formula & symmetry & theory & net magnetization [μ_B/atom] \\
\hline
rhombohedral Mn$_3$Ti$_3$Se$_8$ & R-3m & r²SCAN & 0.00 \\
monoclinic MnPd$_6$Sb$_2$ & C2/m & r²SCAN & 0.00 \\
orthorhombic SrAg$_3$F$_6$ & Cmmm & r²SCAN & 0.00 \\
orthorhombic NaYCo$_2$F$_8$ & Cmmm & r²SCAN+U & 0.00 \\